Computed values

According to r2SCAN+rVV10, O substituting for N at the 180° domain wall on (10$\bar{1}$0) in wurtzite AlN (the zigzag inversion boundary IDB*, at +2% biaxial strain across the polar axis, charge +1, one defect per 93 Å² of wall) has a shortest bond length of O at its most favourable position at the domain wall of 1.95 Å, an AIM charge of O (Bader partitioning) at its optimal site at the domain wall of -1.79 e, a minimum O bond length in the lower-energy domain of 1.96 Å and a QTAIM (Bader) net charge of O in its favored domain of -1.80 e.

At the r2SCAN+rVV10 level, (B_Al, O_N) defect pair at the 180° domain wall parallel to (10$\bar{1}$0) in hexagonal wurtzite AlN (the zigzag inversion boundary IDB*, charge +1, defect at (0.333, 0.667, 0) and (0.333, 0.667, -0.5) of the non-polar parent's cell, one defect per 93 Å² of wall) shows a minimum O bond length in the lower-energy domain of 1.84 Å and a QTAIM (Bader) net charge of O in its favored domain of -1.75 e.

According to r2SCAN+rVV10, Sc in place of Al paired with O in place of N at the 180° domain wall on (21-30) in wurtzite AlN (an IDB* with a kink every 2½ cells, whose step moves those kinks, charge +1, defect at (0.333, 0.667, 0) and (-0.333, 0.333, 0) of the non-polar parent's cell, one defect per 82 Å² of wall) has a minimum O bond length in the lower-energy domain of 1.90 Å and a QTAIM (Bader) net charge of O in its favored domain of -1.72 e.

At the r2SCAN+rVV10 level, Sc in place of Ga paired with O in place of N at the 180° domain wall on (21-30) in wurtzite GaN (an IDB* with a kink every 2½ cells, whose step moves those kinks, charge +1, defect at (0.333, 0.667, 0) and (-0.333, 0.333, 0) of the non-polar parent's cell, one defect per 87 Å² of wall) shows a minimum O bond length in the lower-energy domain of 2.00 Å and a QTAIM (Bader) net charge of O in its favored domain of -1.37 e.